Calculated properties

At the r²SCAN level, Cr substituting for Mo (Cr_Mo) in Ta-Mo-Rh compound Ta3Mo2Rh (P4/mmm) (1 in every 8 substituted) shows a substitutional energy of 0.7 eV.
At the GGA-PBEsol level, Co substituting for Pt (site 1 of 3) in Sr2Pt4Zn3Ga (C222) (1 in 12) shows a D(E) averaged from about 0.4 eV below to about 0.4 eV above E_F of 0.420 states/eV per atom.
According to HSE, calcium copper antimonide (CaCu6Sb4) (P3) has a D(E) averaged from about 0.4 eV below to about 0.4 eV above E_F of 0.305 states/eV per atom.
At the HSE level, the (1 1 0) facet of Nb-Mn-Co-Ga compound NbMnCoGa (F-43m) (4.2 Å thick film) (remark: doubtful) shows an EA of 4.2 eV.
According to r²SCAN, the (101) surface of ScVAu4 (P4/mmm) (12.8 Å film) has a D(E) averaged from about 0.2 eV below to about 0.2 eV above E_F of 0.483 states/eV per atom, a spin polarization ratio near the Fermi energy of 15.21 % and a largest local spin magnetic moment μ_spin of 2.486 Bohr magnetons.
At the HSE level, the (1 0 0) facet of Zr-Pd-Ag compound ZrPd5Ag2 (I4/mmm) (6.0 Å thick film) shows a work function of 4.5 eV.
At the HSE level, a (110) film of TaMn (about 13 Å thick, with Ru for the outermost Mn) shows a D(E) averaged from about 0.2 eV below to about 0.2 eV above E_F of 0.320 states/eV per atom.
At the BEEF-vdW level, the (0 1 0) facet of vanadium manganese germanide (V5Mn6Ge) (Cmmm) (6.0 Å thick film) (remark: doubtful: the result may owe much to the strain of another method's geometry) shows a net magnetization of 0.5 Bohr magnetons per atom.
According to rev-vdW-DF2, Ti4TaNb3Te4 (I4mm) has a D(E) averaged from about 0.4 eV below to about 0.4 eV above E_F of 0.762 states/eV per atom and a mixing energy relative to TiNbTe and TiTaTe in the P4/nmm structure of -0.050 meV atom⁻¹.
According to r²SCAN, La substituting for Ba (12-fold site) in Ba3Mg2Cu2Sb4 (P-3m1) (1 in 12) has a lattice parameter a of 4.671 Å, a cell parameter along the c axis of 17.61 Å, an average distance from the dopant site to its 12 nearest neighbors of 3.480 Å and a relative change in volume per atom of -1.259 %.
According to GGA-PBEsol, europium cobalt germanide (EuCoGe3) (I4mm) has a net magnetization of 1.3 Bohr magnetons per atom.
According to MS2, ordered LaGaTeSe0.5S0.5 (Pm) (remark: doubtful: it includes the strain energy of another functional's geometry) has a formation energy per atom of -1.3 eV atom⁻¹.